- ZrF3 adsorbed on Al-terminated D023-ZrAl3(110): r2SCAN+rVV10//rev-vdW-DF2 (remark: the same calculation in rev-vdW-DF2 missed its lab check on binding energies) harmonic ΔG_ads at 200 °C, 10 Pa -1.58 eV, harmonic ΔG_ads at 300 °C, 10 Pa -1.30 eV, harmonic ΔG_ads at 400 °C, 10 Pa -1.02 eV